Simulation summary

We ran PBEsol on diffusion of the Si<sub>Al</sub>-V<sub>Al</sub> complex in Al (aluminum) (Fm-3m) (path: the lowest for long-range travel) (remark: a rival form or path lies close; this method missed its lab check) and found that its migration volume (positive if pressure raises the barrier) is 3.1 Å³, its slope of the migration barrier with tensile biaxial strain in the (111) plane (minimum over orientations) is -23 meV/%, its slope of the migration barrier with tensile biaxial strain in the (111) plane (maximum over orientations) is -4 meV/%, its slope of the migration barrier with tensile strain under uniaxial stress along [100] (minimum over orientations) is -38 meV/% and its slope of the migration barrier with tensile strain under uniaxial stress along [100] (maximum over orientations) is 12 meV/%.

We ran transition-state theory on HSE06-D3(BJ)//r2SCAN+rVV10 on the reaction O-H* + MoO2Cl2 → O-MoO2Cl* + HCl at a full inhibitor layer of (dimethylamino)trimethylsilane (bound by SiMe3(NMe2) + H* → SiC3H9* + C2H7N; 3.4 per nm²), less one molecule per cell, on a-TiO<sub>2</sub> slab with 4.1 surface OH per nm² (1.46 nm² cell, gas at 10 Pa) (remark: not checked against measurements; one patch of a glass that a learned potential made; with estimated vibrations) and found that its Arrhenius activation energy of the reaction from the adsorbed state (400 °C) is 0.67 eV, its log10 of the rate constant of the reaction from the adsorbed state in s⁻¹ (400 °C) is 8.2, its log10 of the reverse rate constant in s⁻¹ (400 °C) is 8.7 and its log10 of the reaction probability per collision (400 °C) is -3.3.

We ran LDA on Al<sub>0.75</sub>Sc<sub>0.25</sub>N in the flat-layer P6_3/mmc-type hexagonal structure (planarity imposed), 8.33% of cation sites occupied by Gd (stress-free, one quasi-random Al32Sc12Gd4N48 cell) (remark: not checked against measurements) and found that its energy relative to the wurtzite phase is 95.4 meV per formula unit.

We ran harmonic transition-state theory on r2SCAN+rVV10//rev-vdW-DF2 on the reaction Ni(CH2CHCH2)* → Ni(CH2CCH2)* + H* on Si-terminated NiSi2(111) (remark: the same calculation in rev-vdW-DF2 missed its lab check on barriers; the barrier may be too low, as DFT didn't follow the whole path) and found that its log10 of the forward rate constant in s⁻¹ (200 °C) is -4.1, its log10 of the forward rate constant in s⁻¹ (300 °C) is -0.9, its log10 of the forward rate constant in s⁻¹ (400 °C) is 1.3 and its log10 of the backward rate constant in s⁻¹ (300 °C, per site at unit coverages) is 5.1.

When 1-hexene adsorbed on amorphous Si<sub>3</sub>N<sub>4</sub>, surface groups: 4.3 NH<sub>2</sub>/nm² + 4.3 NH/nm² (1.16 nm² cell) is calculated with ωB97M-V//r2SCAN+rVV10 (remark: not checked against measurements; one patch of a glass that a learned potential made; the slab has a lower form), the molecular adsorption energy (negative if bound) is -0.72 eV.

We ran HSE06 on copper-doped penta-PdSe<sub>2</sub> monolayer, copper on the palladium site, free-standing (remark: such sites, shapes and spins missed their lab check) and found that its net spin moment (charge -1) is 0.0 μB, its distance from the Cu atom to its nearest neighbour, Se (charge -1) is 2.43 Å and its Bader charge of the Cu atom (charge -1) is 0.42 e.

We ran rev-vdW-DF2 on hydrogen transfer from adsorbed CH<sub>3</sub>C(CH<sub>3</sub>)N to the N-terminated ε-TaN(10-11) surface to form adsorbed CH<sub>3</sub>C(CH<sub>2</sub>)N (remark: this method missed its lab check) and found that its activation barrier from the adsorbed reactant is 0.66 eV.

We ran r2SCAN-D4//ωB97X-D3(BJ) on gaseous ZrEtCl⁻ (doublet, anion of: chloro(ethyl)zirconium) and found that its electronic energy of the quartet relative to the doublet is 0.08 eV.

When a surface Co atom (bonded to 5 Si, and to O of the adsorbate; 0.5 Å below the adsorbate-free surface's top heavy atom) beside reacted O3 (split into 2 × O (on Si) and O (on Co and Si)) on adsorbate-free CoSi<sub>2</sub>(111) cut to expose an intact Si-Co-Si sandwich layer (coverage 0.91 per nm²) is calculated with RPBE ΔSCF on r2SCAN+rVV10 geometries (remark: its lab check passed, but had no case like this; its calibration, in a metal, may not carry over; other products may be lower), the core-level Co 2p3/2 binding energy (from the Fermi level, calibrated to one measured line) is 778.15 eV.

When adsorbed CH<sub>2</sub>NH on the silicon-terminated (210) surface of TiSi (indexed with b < c < a) is calculated with detailed balance with unit sticking on RPBE//rev-vdW-DF2 (remark: the same calculation in rev-vdW-DF2 missed its lab check on binding energies), the log10 of the desorption rate constant in s⁻¹ (200 °C) is 10.3, the log10 of the desorption rate constant in s⁻¹ (300 °C) is 11.6 and the log10 of the desorption rate constant in s⁻¹ (400 °C) is 12.5.

We ran r2SCAN+rVV10 on rescaled rev-vdW-DF2 geometries on P substituting for one Ti atom 1.3 Å beneath the Si-terminated (021) surface of C49-TiSi<sub>2</sub> (axes a < c < b, P relaxes off the site) (remark: the same calculation in rev-vdW-DF2 missed its lab check on pure metals; the real surface would probably be partly covered by its own adatoms; metastable, as the impurity lies lower away from the site) and found that its substitution energy (P taken from gaseous PH3 minus 3/2 H2, Ti returned to solid Ti) is 2.45 eV.

We ran r2SCAN+rVV10 on the band of the symmetric Ti-O stretch of O bonded to three Ti (the highest in wavenumber of 3 such; one mode per cell) on TiN(111), with a full layer of O in the places of the next N (0.9 nm² cell) (remark: not checked against measurements; an idealized termination) and found that its infrared intensity (per cell, field normal to the surface) is 140 km/mol.

When the C<sub>Si</sub>–C<sub>i</sub> pair in 4H-silicon carbide (P6<sub>3</sub>mc) (4H polytype, charge +2, on the Si site with 4 C at 1.88 to 1.89 Å) is calculated with r²SCAN (remark: such values missed their lab check; the frozen core may make Si's shifts 10 to 20% too large), the initial-state Si 2p binding-energy shift from the perfect crystal (mean over 2 atoms 3.0 Å from the defect's centre) is 1.08 eV and the initial-state Si 2p binding-energy shift from the perfect crystal (mean over 8 atoms 3.2 Å from the defect's centre) is 0.86 eV.

We ran HSE06 on interstitial O near the interface of amorphous SiO2 on amorphous InGaZnO4 (1.6 Å into the amorphous SiO2 from interface 2, bonded to 2 O at charge +2, bonded to 2 Si at charge -2) (remark: one site in one model; one charge is only metastable; not converged with the cell's size; its depth differs with its charge; this method missed its lab check; includes rebonding) and found that its vertical level above valence band of amorphous InGaZnO4 (charge +1 to 0) is 3.10 eV, its relaxation energy after the vertical transition (charge +1 to 0) is 3.54 eV and its mass-weighted displacement ΔQ between the charge states (+1/0) is 18.6 amu^½ Å.

When a Hf atom (in Cl2Hf; bonded to 2 Cl, and to 2 O of the surface) of the adsorbed product of the step O-H* + O-HfCl3* → (O)2HfCl2* + HCl (earlier: HfCl4 binds at O-H and loses Cl as HCl) on hydroxylated monoclinic HfO<sub>2</sub>(-111) surface (2.3 terminal OH/nm², 2.3 bridging OH/nm²) (coverage 0.76 per nm²) is calculated with r2SCAN on r2SCAN+rVV10 geometries (remark: the product may have lower forms), the Bader charge of Hf (ground state) is 2.41 e, the Bader charge of Hf (with the core hole, counting its charge) is 2.50 e and the adsorbate's gain of Bader electrons with the core hole (which overstates the charge transfer) is 0.52.

We ran transition-state theory on rev-vdW-DF2 on r2SCAN+rVV10 geometries on one CO2 molecule in Si<sub>28</sub>B<sub>24</sub>N<sub>54</sub>C<sub>8</sub>H<sub>10</sub> model of amorphous SiBCN with 8 at.% hydrogen (remark: not checked against measurements; the glass is a bond-switching model; may hold only below about 10^3 Pa; for the intact gas, which may also react with the glass; may be too low, as a cell with no path isn't counted; uncertain by an order of magnitude or more; a real film may be far more permeable; in some cells the gas reacts beyond the saddle) and found that its log10 of the permeability in mol/(m s Pa) (dilute gas, 25 °C, median over 3 cells) is -32.5.